r2SCAN+rVV10//rev-vdW-DF2 gives the reaction Ru(CH2CHCHCH2)(PhEt)* → Ru(CH2CHCHCH2)* + PhEt* on Ru(0001) precovered with 0.6 PhEt per nm² (1.59 nm² cell, PhEt: ethylbenzene) (remark: the same calculation in rev-vdW-DF2 missed its lab check on clean surfaces' barriers; the clean surface was searched harder than the layer; the top lies below the separated reactants or products) an ETS(covered) − ETS(clean), both relative to the gas phase of 0.21 eV. HSE06 ΔSCF on r2SCAN geometries predicts that interstitial Ir in wurtzite GaN [P63mc] (charge -1, atom: Ir with 3 N at 2.10 to 2.49 Å and 5 Ga at 2.19 to 2.54 Å, part of the defect) (remark: such values missed their lab check, which had only other elements; the frozen core may make Ir's shifts too large) has an Ir 4f core-level shift with respect to the iridium interstitial in the +1 charge state of -3.11 eV. transition-state theory on r2SCAN+rVV10 predicts that one CO2 molecule in borosilicate glass with four B to 15 Si (modelled as Si30B8O72) (at one cell's bottleneck, in a ring of 8 Si, 2 B and 10 O atoms, centred 1.78 Å from the nearest atom of the undisturbed glass, closest contact C to O 2.39 Å) (remark: not checked against measurements; the glass is a bond-switching model; may hold only below about 10^4 Pa; uncertain by an order of magnitude or more; a real film may be far more permeable) has a log10 permeability coefficient (mol m⁻¹ s⁻¹ Pa⁻¹) for that cell at 25 °C, dilute gas of -32.0. r2SCAN on HSE06 geometries gives a phosphorus substitutional on silicon paired with an aluminum substitutional on silicon (P(Si)–Al(Si)) in ZrSiO4 [I4_1/amd] (charge +1, spin 1/2, about Cs symmetry, nucleus: O with 1 Si at 1.63 Å and 2 Zr at 2.12 to 2.31 Å, 2.79 Å from the atom with the most spin, mean of 2 alike) (remark: in a test radical the isotropic part was over 25% off the all-electron value) an isotropic hyperfine interaction with the oxygen-17 nucleus of -6.76 MHz and a uniaxial hyperfine constant b of the oxygen-17 nucleus (A∥ = a + 2b) of -7.38 MHz. HSE06 predicts that an oxygen monovacancy paired with a titanium substitutional on zirconium (V(O)–Ti(Zr)) in monoclinic ZrO2 [P2_1/c] (charge -1, spin 1/2, on the O site with 3 Zr at a mean 2.09 Å, about C1 symmetry, nucleus: Ti with 6 O at 2.04 to 2.40 Å, part of the defect and with the most spin) (remark: transition-metal guests' couplings missed their lab check; the orbital term is left out, and may be large) has a ⁴⁷Ti anisotropic hyperfine coupling b (A∥ = a + 2b) of 15.1 MHz. PBEsol predicts that an A-step kink (close-packed edge, square microfacet) on (111) terraces of Rh [Fm-3m] (unreconstructed, from the vicinal (15 13 23) surface with kinks 12.0 Å apart and terraces 8.7 Å wide) has a drop in kink creation energy on geometry optimisation of 61 meV and a number of missing neighbors within 3.20 Å per kink, in excess of those of the straight step of 1. rev-vdW-DF2 predicts that the elementary step MoOF4* → MoF4* + O* on Zn-covered Mo(110) with 14.3 preadsorbed Zn atoms per nm² (1.12 nm² cell) (remark: this method missed its lab check on clean surfaces' barriers; DFT didn't follow the whole path) has an activation energy from the adsorbed reactant of 1.70 eV and a transition-state energy relative to the gas-phase reactant of 0.49 eV. RPBE on r2SCAN geometries gives Cd dissolved in NiSi [Pnma] (rich limits set by the pure elements or spontaneous vacancies, ignoring other compounds) (remark: not checked against measurements) an equilibrium interstitial diffusion activation energy Q in the Ni-rich limit, measured from its lowest-energy site of 4.74 eV and an equilibrium interstitial diffusion activation energy Q in the Si-rich limit, measured from its lowest-energy site of 3.81 eV. LAK predicts that the O site occupied by N in a stack of amorphous SiO2 between two TaN(001) contacts with an extra 4.0 O per nm² (9.5 Å from the electrode's outer plane at interface 1, in the amorphous SiO2, at a site bonded to 2 Si, 8.0×10¹³ per cm²) (remark: one site in one model; not checked against measurements) has an E_form (EF = electrode Fermi level, μ referenced to molecular N2 and O2) of 4.86 eV. rev-vdW-DF2 predicts that the band of the bend of OH bonded to Hf (mixed with the torsion of OH bonded to Si; one mode per cell) at the reacting site after the step Hf-O-H* + AlMe3 → Hf-O-AlMe2* + CH4 (earlier: HfCl4 binds at O-H and loses Cl as HCl, then H2O replaces the grafted group's Cl with OH, releasing HCl (three times)) on α-cristobalite SiO2(101) with 4.9 single silanols per nm² (1.6 nm² cell) (remark: not checked against measurements; the product may have lower forms; less sure, as it couples to atoms that were held) has an out-of-plane IR intensity per cell of 4.5 km/mol. HSE06 gives an O vacancy with added H near the interface of Al-doped HfO2/SiO2 on Si(001) (0.5 Å into the amorphous SiO2 from interface 2, the first interface of SiO2 with HfO2) (remark: one site in one model; shallow levels aren't counted; the passivant doesn't stay bonded at the defect; includes a wider rearrangement of the stack) an energetically favored charge state with EF at the VBM of silicon of 1 e and a stable charge state with the Fermi level at the conduction band minimum of Si of -1 e. HSE06 gives a zirconium substitutional on indium (Zr(In)) in InAl3P4 [P-43m] (an ordered alloy) (remark: less sure for a partly filled d or f shell; the host's gap may be too narrow; this method missed its lab check) a charge-state transition level (0/+) referenced to the VBM of 1.71 eV and a charge-state transition level (0/+) under the CBM of 0.70 eV. LDA on r2SCAN+rVV10 geometries gives a metal-ferroelectric-metal stack of (001)-oriented Pca2_1 Hf0.5Zr0.5O2 and Nb(001) electrodes at zero bias (8 cation planes thick, ordered alloy, bcc Nb strained to fit the film, abrupt single-domain model, polarization counted from cubic fluorite) (remark: not checked against measurements) an out-of-plane electric field in the film (negative when opposite to the polarization) of -1.5 MV/cm. HISS predicts that a Ga vacancy with added H near the interface of amorphous SiO2 on β-Ga2O3(-201) (2.5 Å into the β-Ga2O3 from interface 1) (remark: one site in one model; not checked against measurements) has a binding energy with respect to atomic H (positive = exothermic binding), q = -1 → -1 of 4.32 eV, a binding energy with respect to atomic H (positive = exothermic binding), q = -2 → -2 of 5.28 eV and a binding energy (positive if bound) relative to a free H atom (Fermi level at the CBM of β-Ga2O3) of 3.19 eV. LAK on r2SCAN geometries gives a Ga atom (bonded to 4 O at 1.85 to 1.90 Å) in non-crystalline In-Ga oxide of metal composition In:Ga = 3:1 (defect-free, quenched sample 8) (remark: such values missed their lab check; a learned potential made the glass) a ⁷¹Ga quadrupolar coupling constant C_Q of 21.5 MHz. r2SCAN predicts that iron at an interstitial site (Fe(i)) in monoclinic HfO2 [P2_1/c] (net spin 2 μB at charge 0 and 1 μB at charge -1) (remark: such values missed their lab check) has a reorganisation energy λ for q = 0, starting at the q = -1 equilibrium geometry of 0.75 eV, a Huang–Rhys factor in charge state 0, starting from the geometry of charge state -1 of 30, a ħΩ (charge 0, 0/-1 configuration coordinate) of 17 meV and a ħΩ (charge -1, 0/-1 configuration coordinate) of 24 meV. HSE06 predicts that an yttrium substitutional on titanium (Y(Ti)) in anatase TiO2 [I4_1/amd] (charge 0, spin 1/2, about C2v symmetry, nucleus: Ti with 6 O at 1.82 to 2.14 Å, 2.14 Å from the atom with the most spin, mean of 2 alike) (remark: a lower, rearranged state exists) has an isotropic HFCC of titanium-47 of 2.76 MHz, a ⁴⁷Ti anisotropic hyperfine coupling b (A∥ = a + 2b) of -0.14 MHz, a ⁴⁷Ti QCC of 30.8 MHz, an EFG asymmetry parameter η of 0.52, an atomic spin population (Voronoi partitioning) of -0.019 electrons and an integrated s spin density inside the atomic PAW sphere of -0.001 electrons. binary-encounter-Bethe (BEB) theory on G0W0 levels//ωB97X-D3(BJ) gives gaseous GeOCl (name: chlorooxogermanium) (remark: this method missed its lab check) a total electron ionization (EI) cross-section maximum of 8.17 Å². HSE06 predicts that interstitial N in rutile SnO2 [P42/mnm] (in the lowest form on its migration path) (remark: a rival form or path lies close; not checked against measurements) has a defect relaxation volume in charge state +1 at EF = E_VBM of 9.3 Å3 and a relaxation volume in charge state +1 with the Fermi level at the conduction band minimum of 18.2 Å3. r2SCAN on r2SCAN+rVV10 geometries gives a free-standing (111) film of 6 cation layers cut from monoclinic (P21/c) HfO2 (bare, doped with 2 Gd for Hf and 1 O vacancy per 49 Å² cell, dopants in the second cation layer) (remark: not checked against measurements) an energy to dissolve cubic bixbyite Gd2O3 in the host and precipitate monoclinic HfO2 of 0.132 eV per Gd and a Δ(E_vac,near − E_vac,far) on doping (faces near to and far from the dopants) of -0.83 eV. r2SCAN molecular dynamics gives the recoil ejection of Si from the surface of OH-terminated Si(111) (kick along the outward normal to the Si atom, which has 4 Si-Si bonds to the surface and lies 2.92 Å below the highest atom, 1.15 nm² cell at 0 K, one trajectory after a recoil of 13.62 eV) a restoring force F acting on the recoiling Si atom at 5.67 fs of 3.78 eV/Å, a restoring force F acting on the recoiling Si atom at 11.76 fs of 3.93 eV/Å, a restoring force F acting on the recoiling Si atom at 17.34 fs of 4.73 eV/Å, a restoring force F acting on the recoiling Si atom at 25 fs of 2.49 eV/Å, a restoring force F acting on the recoiling Si atom at 33.74 fs of 1.75 eV/Å and a restoring force F acting on the recoiling Si atom at 42.36 fs of 2.29 eV/Å. r2SCAN predicts that a silicon substitutional on hafnium paired with a nitrogen substitutional on oxygen (Si(Hf)–N(O)) in HfZrO4 [Pc] (polar orthorhombic phase, Hf and Zr in alternate (001) planes, charge -1, at a 4-fold site of O, C1 symmetry, local vibrational mode: the 2nd highest of 3) has a fraction of the mode's kinetic energy localized on the defect's Si atom of 0.38, a fractional contribution to the kinetic energy of the mode from one oxygen atom located 1.65 Å from the defect silicon of 0.30, a fractional contribution to the kinetic energy of the mode from one oxygen atom located 1.64 Å from the defect silicon of 0.23 and a fraction of the mode's kinetic energy localized on the defect's N atom of 0.04. r2SCAN predicts that a hydroxyl's H at interstitial H (charge +1) in amorphous InGaZnO_x (In/Ga/Zn molar ratio 1/3/2) (remark: such values missed their lab check, which had only other elements; a learned potential made the glass; some sites include a lasting rearrangement of the glass) has a mean abs(C_Q) for ²H over 35 sites of 0.242 MHz, a min. absolute ²H QCC (C_Q, 35 sites) of 0.163 MHz, a ²H nuclear quadrupole coupling constant C_Q (absolute value, maximum over 35 sites) of 0.297 MHz, a 1σ width of the distribution of ²H quadrupolar coupling (C_Q) magnitudes over 35 sites of 0.040 MHz, a magnitude of the ²H quadrupole coupling constant C_Q (e²qQ/h), mean of 3 sites whose O bonds to 2 Ga of 0.226 MHz and a ²H C_Q magnitude (mean of the 5 sites on O bonded to 1 Ga and 1 Zn) of 0.257 MHz. PBEsol gives the surface step with line direction [-12-10] on the (10-10) plane of Co [P6_3/mmc] (unreconstructed, terrace ending in a close pair of planes, one layer high, from the vicinal (30-31) surface with terraces 11.9 Å wide, second lowest-energy edge termination in PBEsol, whose least coordinated atom is Co with 6 neighbours, for the Co atom with 11 neighbours within 2.92 Å) an outward relaxation perpendicular to the vicinal surface relative to the bulk-terminated position of -0.02 Å, a mean bond strain with respect to the bulk crystal of -1.0 %, a centre of the occupied d band (εd − EF) of -2.28 eV and a local magnetic moment of 1.59 μB. HSE06 ΔSCF on r2SCAN geometries predicts that an O atom (of a hydroxyl; neighbours In at 2.15 Å (which has 6 O), In at 2.16 Å (5 O); H at 0.978 Å; 0.98 Å from the defect) at interstitial H (charge -1; as a hydroxyl; nearest metals In at 2.6 Å, In at 2.7 Å, In at 2.8 Å, Zn at 3.2 Å and In at 3.2 Å) in amorphous In-Ga-Zn oxide (In:Ga:Zn = 4:1:1) (remark: a learned potential made the glass; it may ionize in a larger cell; metals trap two of the electrons, and in HSE06 such forms are almost never as stable as charge +1; without the cell's charged background, about 0.2 eV higher per unit of positive charge) has an O 1s chemical shift in binding energy, referenced to the average of all O sites in the defect-free film of 1.30 eV. LAK on r2SCAN geometries gives an O atom (bonded to 2 In and 2 Zn; 3.13 Å from the defect) (the lower in coupling of 2 such) at an O vacancy holding one H (charge +1; as H on metal; the missing O was bonded to 1 In and 3 Zn; nearest metals Zn at 1.8 Å, Zn at 2.0 Å, In at 2.4 Å, Zn at 2.5 Å and Zn at 3.0 Å) in non-crystalline In-Zn oxide of metal composition In:Zn = 1:3 (remark: such values missed their lab check; a learned potential made the glass) an electric quadrupole coupling constant C_Q of the O-17 nucleus of -3.44 MHz. rev-vdW-DF2 gives oxygen interstitial in the subsurface region of tetragonal WSi2(112) (Si-terminated) (the most weakly bound atom of an adsorbed layer of 4.8 O atoms/nm² (4 per cell), with the others left on the surface, most stable site up to 2.15 Å deep) a shortest d(O–W) of 2.23 Å. HSE06 predicts that P on O's site in bixbyite In2O3 [Ia-3] (charge +2, spin 1/2, about C1 symmetry, nucleus: O with 4 In at 2.13 to 2.24 Å, 3.55 Å from the atom with the most spin) (remark: this charge is never the stable one) has a principal component of A(¹⁷O) with the smallest absolute value of -5.90 MHz, a ¹⁷O HFC principal value Aii (second largest in magnitude) of -5.98 MHz, a principal component of A(¹⁷O) with the largest absolute value of -21.1 MHz and a core-polarization contribution to the ¹⁷O isotropic hyperfine coupling constant of 4.18 MHz. HSE06 predicts that wurtzite ZnO with Co on 8.33% of the cation sites (stress-free, one quasi-random Zn44Co4O48 cell) (remark: not checked against measurements) has an electromechanical coupling factor kt² of 7.0 %. HSE06 gives interstitial hydrogen in amorphous indium aluminum zinc oxide (In:Al:Zn = 3:1:2) (154-atom sample no. 4, Fermi level at the conduction band minimum, against ½H2) (remark: a learned potential made the glass; the activation energy is too high, to judge by measurements on In-Ga-Zn oxides) a ΔEf(min) + ΔEm(long-range) for charge state +1 of 0.21 eV. HSE06 on r2SCAN geometries predicts that an O atom (bonded to 1 In and 2 Ga; 3.08 Å from the defect) at an O vacancy holding one H (charge +1; as H on metal; the missing O was bonded to 2 Ga; nearest metals Ga at 1.8 Å, Ga at 2.0 Å, Ga at 2.7 Å, In at 3.3 Å and In at 3.6 Å) in non-crystalline In-Ga oxide of metal composition In:Ga = 1:2 (remark: such values missed their lab check; a learned potential made the glass) has an electric quadrupole coupling constant C_Q of the O-17 nucleus of 5.55 MHz. RPBE//r2SCAN+rVV10 predicts that the reaction O-H* + B(NMe2)3 → O-B(NMe2)2* + HNMe2 (first ligand exchange) on hydroxylated α-Al2O3(0001) with 15.3 bridging OH per nm² (1.37 nm² cell) (remark: not checked against measurements) has an E_ads before reaction (negative = bound) of 0.65 eV, an E(separated products) − E(separated reactants) of 1.33 eV, a reaction energy from separated reactants to separated products at the most favorable site found of 1.01 eV, an energy change on going from infinitely separated reactants to surface-bound products, before any desorb of 1.62 eV and an energy change on desorption of the product molecule (adsorbed → gas) of -0.29 eV.